## Au$_4$BC (space group P4/mmm)
DFT-HSE06 results
formation energy per atom: 1.3 eV per atom

## Pb$_3$MgS$_4$ (space group C2/m)
DFT-r2SCAN results
formation energy per atom: -0.9 eV per atom

## ordered Cd$_{0.25}$Hg$_{0.75}$Se$_{0.25}$Te$_{0.75}$ (space group Amm2)
mBEEF results
formation energy per atom: -0.3 eV per atom

## ZrSiC$_2$ (space group P3m1)
DFT (LDA) results
remark: doubtful: it includes the strain energy of another functional's geometry
formation energy per atom: 0.0 eV per atom

## P$_2$Se$_5$ (space group Fdd2)
optB88-vdW results
remark: doubtful: it includes the strain energy of another functional's geometry
formation energy per atom: 0.1 eV per atom

## CuRh (space group R$\bar{3}$m)
DFT-r2SCAN results
formation energy per atom: 0.1 eV per atom

## Mg$_5$Ag (space group P$\bar{6}$2m)
rVV10 results
formation energy per atom: -0.1 eV per atom

## InAg$_2$Au$_3$ (space group P$\bar{6}$m2)
DFT-HSE06 results
remark: doubtful: it includes the strain energy of another functional's geometry
formation energy per atom: 0.0 eV per atom

## Rh$_3$W (space group P6$_3$/mmc)
DFT-HSE06 results
formation energy per atom: -0.4 eV per atom

## In$_2$AlY$_6$Mg$_3$ (space group Immm)
DFT-r2SCAN results
formation energy per atom: -0.4 eV per atom

## Co$_6$MoNb (space group P4/mmm)
DFT-r2SCAN results
formation energy per atom: 0.1 eV per atom

## In$_4$Cu$_2$SbPTe$_4$ (space group C222)
rev-vdW-DF2 results
formation energy per atom: -0.2 eV per atom